First-principles data

With PBE0-D3(BJ)/SMD//B3LYP-D4, we obtain for Si–O bond cleavage in SiF<sub>3</sub>-OSi(OH)<sub>3</sub> (SiO<sub>2</sub> cluster model) by acetic acid in aqueous solution (1 M etchant, 3 more waters treated explicitly, associative channel) (remark: this method missed its lab check) a ΔG of the reactant complex vs. separated reactants (25 °C) of 11.1 kJ mol⁻¹, an activation free energy from the separated reactants to the first transition state (Si–O bond formation) at 25 °C of 21.5 kJ mol⁻¹, a Gibbs free energy of the first intermediate (adduct) relative to the separated reactants at 25 °C of 17.1 kJ mol⁻¹, a ΔG‡(TS2) with respect to the separated reactants for Si–O bond formation at 25 °C of 47.0 kJ mol⁻¹, a Gibbs free energy of the second intermediate (adduct) relative to the separated reactants at 25 °C of 25.6 kJ mol⁻¹ and a free energy of the third transition state (Si-O bond breaking with hydrogen transfer) with respect to the isolated reactants at 25 °C of 53.8 kJ mol⁻¹.

Calculations on Sc/Ta-substituted SrZrO<sub>3</sub> in the perovskite structure (1 Zr-site Sc and 1 Zr-site Ta per 8 f.u.) (lowest-energy arrangement found, stress-free, space group P-1, pseudocubic axes with a ≤ b ≤ c, single domain at 0 K, clamped strain) with DFT (PBEsol) (remark: the same calculation in r2SCAN+rVV10 missed its lab check; its force constants are noisier than usual) yield a smallest principal value of the zero-frequency dielectric tensor of 36.5, a median eigenvalue of the static permittivity tensor ε<sub>s</sub> of 38.8 and a max. principal static k-value of 41.2.